| Crystal | Case | Functional | Remark | Result |
|---|---|---|---|---|
| elementary step AlBrI* + * → AlBr* + I* on Al3Ta(110) with Al termination | - | RPBE//rev-vdW-DF2 | this method puts whole depositions too far uphill; the surface itself rearranges | surface reaction energy ΔE, each adsorbate in its own cell 0.40 eV |
| dissociation of adsorbed Ti(NH)Cl3 into adsorbed Ti(NH)Cl2 and Cl on the N/Ti-terminated TiN(100) surface | - | rev-vdW-DF2 | this method puts whole depositions too far uphill | surface reaction energy ΔE, each adsorbate in its own cell 0.61 eV |
| the reaction CNH* → CN* + H* on Mo(111) | - | RPBE//rev-vdW-DF2 | not checked against measurements | surface reaction energy ΔE, each adsorbate in its own cell -0.58 eV |
| the reaction O2* → 2 O* on Rh(111) | - | optB88-vdW//rev-vdW-DF2 | not checked against measurements | surface reaction energy ΔE, each adsorbate in its own cell -2.72 eV |
| amorphous SiO2 with 4.1 Si-CH3 per nm² | etch step (*O)2Si(CH3)2 + HCl(g) → (*O)2SiCl(CH3) + CH4(g) (HCl replacing CH3), at the Si that starts bonded to O at 1.64, O at 1.65, C at 1.84 and C at 1.85 Å, whose 1.84 Å bond breaks, 1.45 nm² cell | HSE06-D3(BJ)//r2SCAN+rVV10 | not checked against measurements; may include the release of crowding strain; one patch of a glass that a learned potential made; one site of one small amorphous model | reaction energy from separated reactants to separated products -1.27 eV; final-state energy relative to the separated reactants (products still adsorbed) -1.52 eV; desorption energy of the gas-phase product 0.24 eV |
| CH3NC(CH3)(O)NCH3(a) → CH3NC(CH3)O(a) + CH3N(a) on the ruthenium (0001) surface | - | rev-vdW-DF2 | not checked against measurements | surface reaction energy ΔE, each adsorbate in its own cell -1.57 eV |
| surface reaction AlBr(ads) → Al(ads) + Br(ads) on Al/Sc-terminated Al3Sc(111) | - | optB88-vdW//rev-vdW-DF2 | this method puts whole depositions too far uphill | surface reaction energy ΔE, each adsorbate in its own cell -0.16 eV |
| reaction Ti(N(CH3)2)2(Cp)* → Ti(N(CH3)2)2* + (Cp)* on Si-terminated C54-TiSi2(111) | - | r2SCAN+rVV10//rev-vdW-DF2 | this method puts whole depositions too far uphill; the surface itself rearranges | surface reaction energy ΔE, each adsorbate in its own cell 0.54 eV |
| W(110) with 8.0 F/nm² on the terrace | etch step *WO2 + *F → WO2F(g) (the W is an adatom, and takes F from the terrace), 1.13 nm^2 surface supercell | r2SCAN+rVV10 | not checked against measurements; the open-shell product is less sure | reaction energy including product desorption 5.05 eV; desorption energy (E_des) of the gas-phase product 5.04 eV; ΔE_des of the volatile product from its most stable adsorbed configuration located 5.34 eV |
| CH3N(CH3)CHC(CH2)O* + O* → CH3N(CH2)CHC(CH2)O* + OH* step on the (111) surface of Cu | - | RPBE//rev-vdW-DF2 | not checked against measurements | surface reaction energy ΔE, each adsorbate in its own cell 0.11 eV |
| amorphous Si3N4 with surface densities of 4.3 NH2 and 4.3 NH per nm² | reaction [C7H5O2]* + MoO2Cl2 → Cl* + [C7H5O2]MoO2Cl at a full inhibitor layer of benzoic acid (bound by PhCOOH + NH2* → C7H5O2* + NH3; 4.3 per nm²), simulation cell cross-section 1.16 nm² | HSE06-D3(BJ)//r2SCAN+rVV10 | not checked against measurements; its edge-sharing tetrahedra may be unusually reactive; one patch of a glass that a learned potential made; the slab has a lower form | E(adsorbed products) − E(separated reactants) 0.22 eV; reaction energy from the separated reactants to the separated products 0.59 eV |
| elementary step CCCCC* → CCCC* + C* on the Al-terminated (110) surface of γ-phase TiAl | - | r2SCAN+rVV10//rev-vdW-DF2 | not checked against measurements; the slab's lower magnetic state isn't used | surface reaction energy ΔE, each adsorbate in its own cell 0.43 eV |